Simulation summary

Compound & Symmetry & System & Functional & Remark & E$_{surf}$ [J/m2] \\
\hline
monoclinic Pd$_5$Ag$_2$ & C2/c & (100) facet, 12.3 Å film & PET-MAD-S 1.6 (machine-learned potential) & - & 1.79 \\
CrB-type NbB & Cmcm & (100) surface, 6.6 Å film & HSE & doubtful: it includes the strain energy of another functional's geometry & 4.25 \\